With rev-vdW-DF2, we obtain for FeSe (iron monoselenide) [P4/nmm] (ε_[110] = +3%, uniaxial) (remark: doubtful) a density of states within about 0.2 eV of the Fermi level of 0.724 states/eV per atom, a mean Fermi velocity of 2.455 10⁵ m/s, an energy relative to the unstrained cell of 6.890 meV/atom and a uniaxial stress, positive in tension of 3.998 GPa.
With GGA-PBE, we obtain for AuCu2Ti [F-43m] a density of states within about 0.2 eV of the Fermi level of 0.824 states/eV per atom and a mean Fermi velocity of 3.228 10⁵ m/s.
Calculations on ordered CoGe0.5Si0.5 [P4/mmm] (at 8 gigapascals) with BLYP yield a density of states within about 0.2 eV of the Fermi level of 0.578 states/eV per atom, a mean Fermi velocity of 3.555 10⁵ m/s, a spin polarisation near the Fermi level of -7.36 % and a largest spin moment on one atom of 0.435 μB.
Calculations on ordered Sn0.375Ge0.625 [Pm] with GGA-PBEsol yield a density of states within about 0.2 eV of the Fermi level of 0.120 states/eV per atom.